Computed values

Ca₂BaGe₃O₉(001) slab (No. 2), outermost layer O, subsurface 2 O
functional: r2SCAN
average surface stress (f_xx + f_yy)/2 (positive in tension): 0.5 N/m

VGaO₂(011̄5) slab (No. 166), outermost layer a half-occupied layer of Ga, subsurface O
functional: r2SCAN
average surface stress (f_xx + f_yy)/2 (positive in tension): -1.0 N/m

Heusler SnMnRh₂(111) slab, outermost layer a half-occupied layer of Mn, subsurface Rh
functional: r2SCAN
average surface stress (f_xx + f_yy)/2 (positive in tension): 1.0 N/m

alpha-Ti₂Se(100) slab, outermost layer Se, subsurface TiSe
functional: r2SCAN
average surface stress (f_xx + f_yy)/2 (positive in tension): 0.8 N/m

AlTi₃O(130) slab (No. 63), outermost layer Al, subsurface 3 Ti
functional: r2SCAN
average surface stress (f_xx + f_yy)/2 (positive in tension): 2.2 N/m

ScVO₈Se₂(011) slab (No. 14), outermost layer a half-occupied layer of O, subsurface Se, O, O, a half-occupied layer of O and ScO
functional: r2SCAN
average surface stress (f_xx + f_yy)/2 (positive in tension): 0.7 N/m

AgCuBaSb₂(112) slab (No. 129), outermost layer Cu, subsurface Sb
functional: r2SCAN+rVV10
average surface stress (f_xx + f_yy)/2 (positive in tension): 0.4 N/m

Ba2InSn (P21/m), (001) surface, ending in Ba over Sn
functional: r2SCAN
average surface stress (f_xx + f_yy)/2 (positive in tension): 0.3 N/m